Crystal; System; Theory; Remark; Result
Mo(110) (clean surface); ordered monolayer of the carboxylic acid C9H18O2 (R-COOH → RCOO* + ½ H2, R = octyl), molecules packed at 4.77 per nm², 1 to a cell; optB88-vdW on rev-vdW-DF2 geometries; "this kind of calculation missed its lab check; such changes were mostly too negative; noisy by about 0.05 eV; a carboxylate has bent over, and binds through its carbon too"; work function shift ΔΦ on coating -0.84 eV
polar orthorhombic (Pca21) Hf0.5Zr0.5O2 with Gd on 6.25% of the cation sites and compensating vacancies on 1.56% of the O sites; stress-free, one quasi-random Hf15Zr15Gd2O63 cell, single domain, axis 1 the long one and 3 along the polarization as counted from fluorite; DFT (LDA); not checked against measurements; "piezoelectric strain coefficient d33 -3.3 pm/V; piezoelectric strain coefficient d31 -0.2 pm/V; piezoelectric strain coefficient d32 -2.8 pm/V; piezoelectric strain coefficient d15 -1.3 pm/V; piezoelectric strain coefficient d24 8.5 pm/V; thin-film piezoelectric coefficient d33,f along c, substrate-clamped -4.36 pm/V"